DFT results

TiIrSi in Pnma, orthorhombic, Sn_Ir, site fraction 1/8 by DFT-PBEsol -> electronic DOS in a window of about ±0.4 eV centered on the Fermi energy 0.603 states/eV per atom
TiNb2TaC4 in P4/mmm, tetragonal by r2SCAN+SOC -> electronic DOS in a window of about ±0.4 eV centered on the Fermi energy 0.338 states/eV per atom
TaRhCu4 in F-43m, cubic, Pt_Rh, site fraction 1/4 by r2SCAN+rVV10 -> electronic DOS in a window of about ±0.4 eV centered on the Fermi energy 0.397 states/eV per atom
Pt5Se8Te2 in P-3m1, trigonal, Se_Pt (q = 0) (site 2 of 3), 45-atom host supercell by GFN1-xTB (tight binding) -> electronic DOS in a window of about ±0.4 eV centered on the Fermi energy 0.335 states/eV per atom
La3Te4 in I-43d, Br substituting for Te, 1 in 16 by DFT-HSE06 -> electronic DOS in a window of about ±0.4 eV centered on the Fermi energy 0.540 states/eV per atom
La6As2P3Se in P-1, triclinic by DFT-r2SCAN -> electronic DOS in a window of about ±0.4 eV centered on the Fermi energy 0.224 states/eV per atom
Sc6Ru5Ge in Immm, orthorhombic by DFT-HSE06 -> electronic DOS in a window of about ±0.4 eV centered on the Fermi energy 0.307 states/eV per atom
epsilon-Mn4N by DFT-r2SCAN -> electronic DOS in a window of about ±0.4 eV centered on the Fermi energy 0.785 states/eV per atom, spin polarisation in the vicinity of the Fermi level -49.32 %, maximum site-projected spin moment 3.959 Bohr magnetons; vs experiment: ordered moment = 4 μB (for Mn, corner site)
Ta5Ti2C7 in R-3m, Sc substituting for Ti, 16.7% Sc by r2SCAN+SOC -> electronic DOS in a window of about ±0.4 eV centered on the Fermi energy 0.271 states/eV per atom
Ba3Zn2Sn2 in C2/m, monoclinic, Cs_Ba (8-fold site), site fraction 1/12 by HSEsol -> electronic DOS in a window of about ±0.4 eV centered on the Fermi energy 0.428 states/eV per atom
Ti2SiGe3 in C222, Ga substituting for Si, 1 in 6 by DFT-r2SCAN -> electronic DOS in a window of about ±0.4 eV centered on the Fermi energy 0.383 states/eV per atom
Ag5F6 in C2/m, monoclinic by DFT-PBEsol -> electronic DOS in a window of about ±0.4 eV centered on the Fermi energy 0.476 states/eV per atom
Ti4AgZn in P4/mmm, tetragonal by SCAN+rVV10 -> electronic DOS in a window of about ±0.4 eV centered on the Fermi energy 0.703 states/eV per atom
Sc8As3Se4 in C2/m, Al substituting for As (site 2 of 2), 1 in 6 by DFT-r2SCAN -> electronic DOS in a window of about ±0.4 eV centered on the Fermi energy 0.465 states/eV per atom
HfZr3Bi4 in Pmmn, orthorhombic by r2SCAN+SOC -> electronic DOS in a window of about ±0.4 eV centered on the Fermi energy 0.567 states/eV per atom
SrTiPt2Al in I-4m2, tetragonal, Hg_Al, site fraction 1/5 by r2SCAN+SOC -> electronic DOS in a window of about ±0.4 eV centered on the Fermi energy 0.809 states/eV per atom